DFT results

[DFT (PBEsol)] Ta2Cr3Fe in P63/mmc, No. 194: magnetic moment = 0.00 μB/atom